{"compound": "Si/Ti-terminated C54-TiSi2(131) with one Ti atom at 2.8 Å depth replaced by O", "system": "axis convention a < b < c, O relaxes away from the substitutional site", "method": "BEEF-vdW on rescaled rev-vdW-DF2 geometries", "remark": "the same calculation in rev-vdW-DF2 missed its lab check on pure metals", "E_sub (O from H2O(g) − H2(g), Ti to Ti(s)) [eV]": 3.54, "ΔE_seg (this site minus the equivalent site at 4.6 Å depth) [eV]": -0.08}
{"compound": "amorphous InGaZnO_x (In/Ga/Zn molar ratio 3/1/2)", "system": "Ga atom (neighbours O at 1.80, 1.87 and 1.88 Å; H at 1.67 Å; nearest metal Zn at 3.04 Å; 1.67 Å from the defect) at an O vacancy holding one H (charge 0; as H on metal; the missing O was bonded to 3 In and 1 Ga; nearest metals In at 2.0 Å, Ga at 2.1 Å, In at 2.2 Å, In at 2.3 Å and Zn at 3.2 Å)", "method": "r²SCAN", "remark": "a learned potential made the glass; it may ionize in a larger cell; this form is never the stable one in HSE06", "atomic s spin population ρ_s in the PAW sphere [electrons]": 0.011, "p contribution to the atom's net spin in its projector augmented-wave (PAW) sphere [electrons]": 0.022, "d spin density integrated over the atom's PAW sphere [electrons]": 0.005}
{"compound": "the gas-phase dissociative ionization e⁻ + SeH(SiMe3) → Se(SiMe3) + H⁺ + 2 e⁻", "method": "B2GP-PLYP-D3(BJ)//ωB97X-D3(BJ)", "remark": "not checked against measurements", "thermochemical threshold at 0 K [eV]": 16.77}
{"compound": "SiF3-NHSiH3 + H2SO4 reaction in water (Si–N bond breaking, silicon nitride cluster model)", "system": "3 additional explicit water molecules, 1 M preassociated etchant, associative pathway", "method": "ωB97M-V/SMD//B3LYP-D4", "remark": "this method missed its lab check; no saddle was found, so a constrained structure stands in for it", "ΔG‡ for Si-N bond cleavage via TS3 measured from the separated reactants at 25 °C [kJ/mol]": 27.1}
{"compound": "cyclic C(C(C)(CH2))CCHC(CH2)CHCH adsorbed on Ru(10-15)", "method": "rev-vdW-DF2", "d(C_ads–Ru_surf), shortest [Å]": 1.98, "d_max(C-C) within the adsorbate [Å]": 1.50}
{"compound": "B2 NiAl", "method": "HSE06", "remark": "not checked against measurements", "resistivity–mean free path product, constant-λ approximation [×10⁻¹⁶ Ω m²]": 7.26}
{"compound": "InGaZnO4 quenched into the amorphous state at 270 K ps⁻¹", "system": "H atom (neighbours Zn at 1.63 Å (which has 3 O), Zn at 2.13 Å (3 O), In at 2.16 Å (5 O); nearest O at 2.63 and 2.78 Å) at an O vacancy holding one H (charge 0; as H on metal; the missing O was bonded to 1 In, 1 Ga and 2 Zn; nearest metals Zn at 1.7 Å, In at 2.1 Å, Ga at 2.3 Å, Zn at 2.4 Å and In at 3.4 Å)", "method": "HSE06 on r²SCAN geometries", "remark": "a learned potential made the glass; it may ionize in a larger cell; this form is never the stable one in HSE06", "atomic s spin population ρ_s in the PAW sphere [electrons]": 0.034}
{"compound": "Ta_Nb defect 0.7 Å beneath the Si-terminated (10-12) surface of NbSi2", "method": "r²SCAN+rVV10 on rescaled rev-vdW-DF2 geometries", "remark": "the same calculation in rev-vdW-DF2 missed its lab check on pure metals", "substitution energy of Ta for Nb relative to bulk Ta and bulk Nb [eV]": 0.28, "ΔE_seg (this site minus the equivalent site at 4.1 Å depth) [eV]": 0.07}